{"formula": "hydroxylated m-HfO2(-111) surface with 2.3 nm⁻² terminal and 2.3 nm⁻² bridging OH", "case": "reaction O-H* + NbF5 → O-NbF4* + HF (first ligand exchange), 1.31 nm² surface cell", "xc": "r2SCAN+rVV10", "H-F distance at the transition state (a bond that the reaction forms) [Å]": 1.05, "Nb-O distance at the transition state (a bond that the reaction forms) [Å]": 1.97, "O-H distance at the transition state (a bond that the reaction breaks) [Å]": 1.35, "Nb-F distance at the transition state (a bond that the reaction breaks) [Å]": 2.24, "lower bound on the transition state's imaginary frequency [cm-1]": 268}